Simulation summary

[r2SCAN+SOC] V5RuGe2 (space group P-4m2, No. 115): formation energy = -0.48 eV per atom
[DFT (PBEsol)] Ga3AlAs4 (space group Amm2): formation energy = -0.34 eV per atom